First-principles data

* O interstitial defect near the interface between SiO2 and the underlying Si3N4, host a-SiO2, depth from interface 1: 5.5 Å, bonded neighbors: 2 Si at q = 0, 2 Si at q = -2: HISS (remark: one site in one model; a metastable level in HSE06; the defect moves or rebonds away from this site; the same calculation in HSE06 missed its lab check) transition level above valence band of amorphous Si3N4 (0/-1) 2.06 eV